Computed values

We ran vdW-DF-cx on α-PbO [P4/nmm] (+4.5% shear strain between [100] and [001]) and found that its electron effective mass is 0.30 electron masses. When Pb5BeS4Te2 [P3m1] is calculated with r²SCAN, the electron effective mass is 0.43 electron masses. When NbLu2LiO6 [P2_1/c] (ε_biax = +0.8% in the (010) plane) is calculated with r²SCAN, the electron effective mass is 1.39 electron masses. We ran r2SCAN+D3(BJ) on C4H5ClN2O4 [P2_1/c] (at 4.5 GPa) and found that its electron effective mass is 2.45 electron masses. When Zn2HgBeSe4 [R3m] is calculated with PBEsol, the electron effective mass is 0.06 electron masses. When C31H19N3 [Cc] is calculated with rVV10, the electron effective mass is 5.94 electron masses. When β-tin monosulfide (ε_biax = +1% in the (010) plane) is calculated with mBJ, the electron effective mass is 0.27 electron masses. When unstrained SnS (Pnma) is measured, the electron mass is 0.45 m_e (density-of-states, approximate). We ran r²SCAN on MnSc2Mg2S6 [C2/m] and found that its electron effective mass is 0.57 electron masses.